Calculated properties

LDA gives In4AlGaAs6 (C222) (remark: doubtful: it includes the strain energy of another functional's geometry) an energy of mixing from In2GaAs3 and In2AlAs3 in the I-4m2 structure of 1.366 meV/atom.